[r2SCAN+rVV10] InAlSi2Se4S2 (C2): ρ_calc = 4.19 g/cm³, energy relative to competing phases = 42 meV atom⁻¹, atomisation energy per atom = 4.00 eV per atom
[r2SCAN] hexagonal C2Ge2V3 (No. 194), non-spin-polarized: volume per atom = 11.9 Å³ per atom
[HSE06+D3] rhombohedral AlAs2Ga (No. 160): computed smallest valence-to-conduction band separation at the same k-point = 2.09 eV, computed SOC-corrected band gap = 1.81 eV, ρ_calc = 4.63 g/cm³, energy relative to competing phases = 3 meV atom⁻¹
[r2SCAN+U] trigonal Ni23O24Os (No. 164): total magnetic moment per atom = 0.04 μ_B/atom
[r2SCAN+rVV10] monoclinic AlIn7S8 (No. 6), (100) surface (remark: perhaps lowered by a distortion): surface energy per unit area = 0.59 J/m^2
[r2SCAN] tetragonal GaNaTe2 (No. 122): ρ_calc = 4.27 g/cm³, energy relative to competing phases = 5 meV atom⁻¹, atomisation energy per atom = 2.83 eV per atom
[r2SCAN+U] monoclinic LiMgNiO3 (No. 8): ρ_calc = 4.43 g/cm³
[HSE06] ilmenite BiNaO3: total magnetic moment per atom = 0.00 μ_B/atom
[r2SCAN] hexagonal MgMnN5W3 (No. 186): maximum on-site magnetic moment = 3.85 μ_B, magnetization = 0.00 T, absolute spin polarisation at the Fermi level = 0.00 %, energy by which FM order is favored over the best competing order = -168 meV per magnetic atom
[r2SCAN+rVV10] orthorhombic AsIn7P6 (No. 36): volume per atom = 25.8 Å³ per atom
[r2SCAN+rVV10] hexagonal Ba6Bi2Pd (No. 189): formation energy from the elements = -0.74 eV per atom
[r2SCAN] tetragonal Au4Be3Ir2 (No. 139): total magnetic moment per atom = 0.00 μ_B/atom